First-principles data

[scalar-relativistic PBE0] isolated neutral Mg–In atom pair, lowest state identified, atoms colliding head-on, vs. initial relative kinetic energy (remark: not checked against measurements): classical turning point at 1 eV = 2.224 Å, classical turning point at 3 eV = 1.979 Å, classical turning point at 10 eV = 1.617 Å, classical turning point at 30 eV = 1.298 Å, classical turning point at 100 eV = 1.008 Å, classical turning point at 300 eV = 0.764 Å
[scalar-relativistic Hartree-Fock] isolated neutral He–N atom pair, lowest state identified, atoms colliding head-on, vs. initial relative kinetic energy (remark: not checked against measurements): classical turning point at 1 eV = 1.686 Å, classical turning point at 3 eV = 1.368 Å, classical turning point at 10 eV = 0.778 Å, classical turning point at 30 eV = 0.556 Å, classical turning point at 100 eV = 0.377 Å, classical turning point at 300 eV = 0.2357 Å